hybrid DFT (HSE06) predicts that a chlorine interstitial in h-boron nitride [P6₃/mmc, #194] has a distance from the Cl atom to its nearest neighbour, N (charge +1) of 2.04 Å, a distance from the Cl atom to its nearest neighbour, B (charge 0) of 2.23 Å and a distance from the Cl atom to its nearest neighbour, B (charge -1) of 1.87 Å.